Simulation summary

crystal; case; functional; remark; net Bader charge on the molecule [e]; maximum intramolecular bond distance [Å]; largest shift in position of a host atom [Å]; E_strain (glass) [eV]
amorphous GeSe; one H2O molecule, at one cell's lowest site, centred 2.63 Å from the nearest atom of the undisturbed glass, closest contact H to Se 2.17 Å, at rest; r²SCAN+rVV10; a learned potential made the glass; -0.05; 0.998; 0.36; 0.41